First-principles data

When W2RuAg (P4/mmm) is calculated with PET-OMat-S (machine-learned potential), the bulk modulus is 246 GPa.
We ran bond-order (force field) on Cd3Zn2Te5 (Cm) and found that its bulk modulus is 43 GPa.
We ran rVV10 on MoSeTe (P3m1) and found that its bulk modulus is 44 GPa.
When InMoTiC (P63mc) is calculated with SevenNet-0 (machine-learned potential), the bulk modulus is 157 GPa.
When GeCO4 (I-4) is calculated with SevenNet-l3i5 (machine-learned potential), the bulk modulus is 55 GPa.
We ran PET-OMAD-S (machine-learned potential) on Nb2GaSi (P63/mmc) and found that its bulk modulus is 140 GPa.
When MnRb2Br4 (I4/mmm) is calculated with DFT (PBEsol) (remark: not the ground state), the bulk modulus is 19 GPa.
We ran DFT (PBEsol) on ZrSe (P-62m) and found that its bulk modulus is 108 GPa.
We ran CHGNet 0.3.0 (machine-learned potential) on W2ZnLa2Ba2O12 (R-3) and found that its bulk modulus is 86 GPa.
When BiLaPb2O6 (C2/m) (lattice fixed to that of Ba2LaBiO6) is calculated with SevenNet-0 (machine-learned potential), the bulk modulus is 78 GPa.
When Cu2AgFe (I-4m2) is calculated with MACE-MPA-0 (machine-learned potential), the bulk modulus is 131 GPa.
When Al2AuLiSe4 (I-42m) is calculated with DFT (PBEsol), the bulk modulus is 53 GPa.
When Al2CuCoRu2Ti2 (I-4) is calculated with MACE-MPA-0 (machine-learned potential), the bulk modulus is 190 GPa.
When MgIn2P2 (P63/mmc) is calculated with r2SCAN meta-GGA, the bulk modulus is 63 GPa.
We ran DFT (PBEsol) on CdNbF6 (Fm-3m) and found that its bulk modulus is 74 GPa.
We ran SevenNet-0+D3(BJ) (machine-learned potential) on Al2TaNbO8 (Cm) and found that its bulk modulus is 182 GPa.
We ran PET-OMat-S (machine-learned potential) on Cr3Pt13 (Amm2) (remark: not the ground state) and found that its bulk modulus is 206 GPa.
When PdAgZnCd (F-43m) is calculated with HSE06 hybrid DFT, the bulk modulus is 105 GPa.
When V2C (P-3m1) is calculated with r2SCAN meta-GGA, the bulk modulus is 238 GPa.
When Al3Pd4La2Si (P-4m2) (lattice fixed to that of La2Pd4Ga3Si) is calculated with SevenNet-0 (machine-learned potential), the bulk modulus is 97 GPa.
We ran MACE-MPA-0 (machine-learned potential) on Zr6GeSb (Pm-3) and found that its bulk modulus is 108 GPa.
We ran DFT (PBEsol) on Sc3Au2Zn2Sn2 (Cm) and found that its bulk modulus is 94 GPa.
We ran N12 on InZnPS (R3m) and found that its bulk modulus is 70 GPa.
We ran r2SCAN meta-GGA on KZnCl3 (Pm-3m) and found that its bulk modulus is 42 GPa.